DFT results

With ωB97M-V//r2SCAN+rVV10, we obtain for CF2-adsorbed hydroxylated m-ZrO2 (-111) surface, 4.5 bridging OH groups/nm² (coverage 0.75 per nm², reacted: split into CHOF (with OH from the surface, on Zr) and F (on Zr), 1 C-F bond opened) (remark: not checked against measurements; other products may be lower) a reactive adsorption energy relative to the gas-phase molecule (negative = exothermic) of -1.85 eV. With rev-vdW-DF2, we obtain for HCOOH on clean Ta-terminated θ-TaN(0001) (coverage 1.12 per nm², reacted: split into CH2O (on Ta) and O (on Ta), 1 C-O bond opened) (remark: the same calculation in r2SCAN+rVV10 missed its lab check; the surface is metastable, as it has a lower form; other products may be lower) a reactive adsorption energy relative to the gas-phase molecule (negative = exothermic) of -4.89 eV. Calculations on atomic O adsorbed on amorphous SiO2 with 4.1 Si-CH3 per nm² (coverage 0.69 per nm², reacted: CH3O (with CH3 from the surface, on Si)) with ωB97M-V//r2SCAN+rVV10 (remark: not checked against measurements; one small patch, and a learned potential made the glass; other products may be lower) yield a reactive adsorption energy relative to the gas-phase molecule (negative = exothermic) of -5.37 eV. Calculations on hexafluoroacetylacetone (enol) adsorbed on fluorinated wurtzite ZnO(10-10), with 11.9 F per nm² (coverage 0.75 per nm², reacted: split into C5HO2F6 (on Zn) and H (on O), 1 O-H bond opened) with RPBE-D3//r2SCAN+rVV10 (remark: not checked against measurements; the surface is metastable, as it has a lower form; other products may be lower) yield a reactive adsorption energy relative to the gas-phase molecule (negative = exothermic) of -0.44 eV. With HSE06-D3//r2SCAN+rVV10, we obtain for O3 adsorbed on Si0.5Ge0.5(100)-(2×1), with one Cl on each dimer atom (coverage 0.82 per nm², reacted: split into 2 × O (on Si) and O (on Ge and Si), 2 O-O bonds opened) (remark: not checked against measurements; one random arrangement of the alloy; other products may be lower) a reactive adsorption energy relative to the gas-phase molecule (negative = exothermic) of -12.22 eV. Calculations on CH2 on hydroxylated α-Al2O3(0001) with 15.3 bridging OH per nm² (coverage 0.73 per nm², reacted: CH3 (with H from the surface, on O)) with r2SCAN+rVV10 (remark: not checked against measurements; other products may be lower) yield a reactive adsorption energy relative to the gas-phase molecule (negative = exothermic) of -3.82 eV. Calculations on HfCl4 adsorbed on a bare RuAl(110) slab (coverage 1.00 per nm², reacted: split into HfCl3 (on Al and Ru) and Cl (on Al and Ru), 1 Hf-Cl bond opened) with rev-vdW-DF2 (remark: the same calculation in r2SCAN+rVV10 missed its lab check; other products may be lower) yield a reactive adsorption energy relative to the gas-phase molecule (negative = exothermic) of -2.37 eV. Calculations on atomic N adsorbed on 4H-SiC(0001), with one OH on each top Si atom (coverage 1.02 per nm², reacted: NH (with H from the surface, on O)) with r2SCAN+rVV10 (remark: not checked against measurements; an idealized termination; other products may be lower) yield a reactive adsorption energy relative to the gas-phase molecule (negative = exothermic) of -1.42 eV. With vdW-DF2, we obtain for H2O2 on clean Ti(0001) (coverage 0.84 per nm², reacted: split into 2 × OH (on Ti), 1 O-O bond opened) (remark: the same calculation in r2SCAN+rVV10 missed its lab check) a reactive adsorption energy relative to the gas-phase molecule (negative = exothermic) of -8.78 eV. With HSE06-D3//r2SCAN+rVV10, we obtain for NO adsorbed on Si(100)-(2×1), with one H on each dimer atom (coverage 0.85 per nm², reacted: its N on 2 Si, inserted into a surface bond, and in the surface 1 Si-Si bond opened) (remark: not checked against measurements; other products may be lower) a reactive adsorption energy relative to the gas-phase molecule (negative = exothermic) of -1.26 eV. Calculations on Mo(CO)6 adsorbed on amorphous Si3N4 with 4.3 NH2 and 4.3 NH per nm² (coverage 0.86 per nm², reacted: MoC6H2NO6 (with NH2 from the surface, on Si)) with RPBE-D3//r2SCAN+rVV10 (remark: not checked against measurements; one small patch, and a learned potential made the glass; the surface is metastable, as it has a lower form; other products may be lower) yield a reactive adsorption energy relative to the gas-phase molecule (negative = exothermic) of -0.43 eV. With vdW-DF2, we obtain for In(CH3)3 on bare Al(111) (coverage 0.91 per nm², reacted: split into InC2H6 (on Al) and CH3 (on Al), 1 In-C bond opened) (remark: the same calculation in r2SCAN+rVV10 missed its lab check; other products may be lower) a reactive adsorption energy relative to the gas-phase molecule (negative = exothermic) of -1.02 eV. With r2SCAN+rVV10, we obtain for AlMe3 adsorbed on bare rutile SnO2(110) (coverage 0.78 per nm², reacted: split into AlCH3 (on O) and C2H6 (unbound), 2 Al-C bonds opened and 1 C-C bond formed) (remark: not checked against measurements; electrons probably enter the slab's conduction band, so it's sensitive to the cell and method; depends on the slab's thickness; counts from the monomer, though the vapour can be largely dimers; other products may be lower) a reactive adsorption energy relative to the gas-phase molecule (negative = exothermic) of -3.92 eV. Calculations on butanal adsorbed on Ru(0001), with a full layer of H in fcc hollows (coverage 0.99 per nm², reacted: C4H9O (with H from the surface, on Ru)) with vdW-DF2 (remark: not checked against measurements; other products may be lower) yield a reactive adsorption energy relative to the gas-phase molecule (negative = exothermic) of -0.86 eV. With RPBE-D3//r2SCAN+rVV10, we obtain for SiMe3(OMe) adsorbed on bare α-MoO3(010) (coverage 0.77 per nm², reacted: its Si on 1 O, rearranged, and in the adsorbate 1 Si-C bond opened and 1 C-O bond formed) (remark: not checked against measurements; electrons probably enter the slab's conduction band, so it's sensitive to the cell and method; other products may be lower) a reactive adsorption energy relative to the gas-phase molecule (negative = exothermic) of -0.57 eV. With vdW-DF2, we obtain for SiCl4 on O-precovered Mo(110) (half monolayer, threefold hollows, 2×1 periodicity) (coverage 0.89 per nm², reacted: split into SiCl3 (on O) and Cl (on Mo), 1 Si-Cl bond opened) (remark: not checked against measurements; other products may be lower) a reactive adsorption energy relative to the gas-phase molecule (negative = exothermic) of -1.47 eV.